Computed values

orthorhombic HfMoV2O8 (C222, no. 21), superlattice period 1 + 1 by DFT (PBEsol) -> crystal density 5.832 g/cm³, nearest-neighbor distance averaged over all atoms 1.941 Å, cell parameter a 5.461 Å, lattice constant b 9.647 Å, cell length c 5.452 Å, mean Mo–neighbor distance (6 nearest neighbors) 1.944 Å
hexagonal SiMoN2 (P63/mmc, no. 194) by DFT (PBEsol) -> crystal density 7.102 g/cm³, nearest-neighbor distance averaged over all atoms 2.040 Å, cell parameter a 2.718 Å, cell length c 11.11 Å, mean Si–neighbor distance (6 nearest neighbors) 1.979 Å
WMoSe2S2 (P3m1), 4 + 4 superlattice by PBE+D3(BJ) -> crystal density 7.492 g/cm³, nearest-neighbor distance averaged over all atoms 2.468 Å, cell parameter a 3.212 Å, cell length c 24.89 Å, mean S–neighbor distance (3 nearest neighbors) 2.417 Å, mean Se–neighbor distance (3 nearest neighbors) 2.518 Å
trigonal HgPbMg2Se4 (P3m1, no. 156), superlattice period 2 + 2 by r2SCAN meta-GGA -> crystal density 5.347 g/cm³, nearest-neighbor distance averaged over all atoms 2.639 Å, cell parameter a 4.301 Å, cell length c 29.94 Å, mean Hg–neighbor distance (4 nearest neighbors) 2.668 Å, mean Pb–neighbor distance (4 nearest neighbors) 2.953 Å
orthorhombic Ti2Cr2CN3 (Cmm2, no. 35), superlattice period 2 + 2 by DFT (PBEsol) -> crystal density 5.910 g/cm³, nearest-neighbor distance averaged over all atoms 2.043 Å, cell parameter a 5.925 Å, lattice constant b 8.321 Å, cell length c 5.785 Å, mean Ti–neighbor distance (6 nearest neighbors) 2.092 Å
cubic PbCl2 (Fm-3m, no. 225) by DFT (PBEsol) -> crystal density 5.568 g/cm³, nearest-neighbor distance averaged over all atoms 2.998 Å, cell parameter a 6.923 Å, mean Pb–neighbor distance (8 nearest neighbors) 2.998 Å [experimental value: PbCl2 (cotunnite, Pnma): density = 5.8 g/cm³]
tetragonal CaPbSn2F4I4 (P4mm, no. 99), superlattice period 1 + 1 by rev-vdW-DF2 -> crystal density 5.798 g/cm³, nearest-neighbor distance averaged over all atoms 2.759 Å, cell parameter a 4.119 Å, cell length c 18.03 Å, mean Pb–neighbor distance (4 nearest neighbors) 2.540 Å, mean Ca–neighbor distance (4 nearest neighbors) 2.387 Å
TaNbCN (P3), 2 + 2 superlattice by DFT (PBEsol) -> crystal density 10.76 g/cm³, nearest-neighbor distance averaged over all atoms 2.100 Å, cell parameter a 5.224 Å, cell length c 11.75 Å, mean N–neighbor distance (5 nearest neighbors) 2.151 Å, mean C–neighbor distance (5 nearest neighbors) 2.156 Å
CoCu (P4/nmm), 2 + 2 superlattice by DFT (PBE) -> crystal density 8.873 g/cm³, nearest-neighbor distance averaged over all atoms 2.472 Å, cell parameter a 2.545 Å, cell length c 7.076 Å, mean Cu–neighbor distance (12 nearest neighbors) 2.560 Å, mean Co–neighbor distance (12 nearest neighbors) 2.503 Å
MnCoAs (F-43m) by DFT (PBE) -> crystal density 7.370 g/cm³, nearest-neighbor distance averaged over all atoms 2.399 Å, cell parameter a 5.541 Å, mean As–neighbor distance (4 nearest neighbors) 2.399 Å
hexagonal Cu2InGaO4 (P-6m2, no. 187), superlattice period 2 + 2 by DFT (PBE) -> crystal density 6.064 g/cm³, nearest-neighbor distance averaged over all atoms 1.927 Å, cell parameter a 3.190 Å, cell length c 23.35 Å, mean In–neighbor distance (6 nearest neighbors) 2.172 Å, mean Ga–neighbor distance (6 nearest neighbors) 2.078 Å
hexagonal TaWSe2S2 (P-6m2, no. 187), superlattice period 2 + 2 by PBE+D3(BJ) -> crystal density 8.440 g/cm³, nearest-neighbor distance averaged over all atoms 2.501 Å, cell parameter a 3.289 Å, cell length c 12.32 Å, mean S–neighbor distance (3 nearest neighbors) 2.465 Å, mean Se–neighbor distance (3 nearest neighbors) 2.536 Å
tetragonal TiNbCu2Al4 (P-4m2, no. 115) by DFT (PBE) -> crystal density 5.144 g/cm³, nearest-neighbor distance averaged over all atoms 2.684 Å, cell parameter a 3.795 Å, cell length c 8.425 Å, mean Cu–neighbor distance (12 nearest neighbors) 2.785 Å
Fe4PdPtNi2 (P4/mmm), 2 + 2 superlattice by DFT (PBEsol) -> crystal density 11.03 g/cm³, nearest-neighbor distance averaged over all atoms 2.565 Å, cell parameter a 3.628 Å, cell length c 14.69 Å, mean Pd–neighbor distance (12 nearest neighbors) 2.574 Å, mean Pt–neighbor distance (12 nearest neighbors) 2.578 Å
hexagonal ZrN (P63/mmc, no. 194) by DFT (PBEsol) -> crystal density 7.113 g/cm³, nearest-neighbor distance averaged over all atoms 2.311 Å, cell parameter a 3.168 Å, cell length c 5.652 Å, mean Zr–neighbor distance (6 nearest neighbors) 2.311 Å [experimental value: ZrN (fcc, Fm-3m): density = 7.32 g/cm³]
Mg2Zn2S2SeTe (Pm), 1 + 1 superlattice by DFT (PBE) -> crystal density 3.761 g/cm³, nearest-neighbor distance averaged over all atoms 2.469 Å, cell parameter a 6.785 Å, lattice constant b 4.095 Å, cell length c 7.152 Å, conventional unit cell angle β 90.29 degrees
monoclinic Pb2Cd2Se2TeS (Pm, no. 6), superlattice period 1 + 1 by r2SCAN meta-GGA -> crystal density 7.242 g/cm³, nearest-neighbor distance averaged over all atoms 2.791 Å, cell parameter a 7.305 Å, lattice constant b 4.276 Å, cell length c 7.353 Å, conventional unit cell angle β 107.2 degrees
orthorhombic ordered PdSi0.5Ge0.5 (Pmc21, no. 26), superlattice period 1 + 1 by DFT (PBEsol) -> crystal density 8.553 g/cm³, nearest-neighbor distance averaged over all atoms 2.453 Å, cell parameter a 3.519 Å, lattice constant b 6.154 Å, cell length c 5.623 Å, mean Ge–neighbor distance (8 nearest neighbors) 2.620 Å
tetragonal BaSrTaSnO6 (P4mm, no. 99), superlattice period 1 + 1 by r2SCAN meta-GGA -> crystal density 7.345 g/cm³, nearest-neighbor distance averaged over all atoms 2.195 Å, cell parameter a 4.113 Å, cell length c 8.295 Å, mean Ba–neighbor distance (12 nearest neighbors) 2.946 Å, mean Sr–neighbor distance (12 nearest neighbors) 2.889 Å
hexagonal SrLaGe4 (P6/mmm, no. 191), superlattice period 2 + 2 by DFT-LDA -> crystal density 6.125 g/cm³, nearest-neighbor distance averaged over all atoms 2.776 Å, cell parameter a 4.366 Å, cell length c 16.98 Å, mean La–neighbor distance (12 nearest neighbors) 3.267 Å, mean Sr–neighbor distance (12 nearest neighbors) 3.325 Å
SiGe (I-4m2), 3 + 3 superlattice by DFT (PBEsol) -> crystal density 3.926 g/cm³, nearest-neighbor distance averaged over all atoms 2.390 Å, cell parameter a 3.925 Å, cell length c 16.59 Å, mean Si–neighbor distance (4 nearest neighbors) 2.380 Å, mean Ge–neighbor distance (4 nearest neighbors) 2.422 Å
trigonal CaMg2Bi2 (P-3m1, no. 164) by r2SCAN meta-GGA -> crystal density 5.594 g/cm³, nearest-neighbor distance averaged over all atoms 2.996 Å, cell parameter a 4.747 Å, cell length c 7.706 Å, mean Bi–neighbor distance (7 nearest neighbors) 3.096 Å [experimental value: density = 5.8 g/cm³ (Al2CaSi2 type, direct density measurement), a = 4.73, c = 7.68 Å (Al2CaSi2 type, X-ray diffraction)]
trigonal InGaB2P2Sb2 (P3m1, no. 156), superlattice period 2 + 2 by DFT-LDA -> crystal density 5.365 g/cm³, nearest-neighbor distance averaged over all atoms 2.161 Å, cell parameter a 3.782 Å, cell length c 25.57 Å, mean Ga–neighbor distance (4 nearest neighbors) 2.409 Å, mean In–neighbor distance (4 nearest neighbors) 2.526 Å
cubic Laves phase HfV2 by r2SCAN meta-GGA -> crystal density 9.612 g/cm³, nearest-neighbor distance averaged over all atoms 2.726 Å, cell parameter a 7.291 Å, mean Hf–neighbor distance (16 nearest neighbors) 3.056 Å [experimental value: density = 9.3 g/cm³ (Laves C15), a = 7.386 Å (cubic)]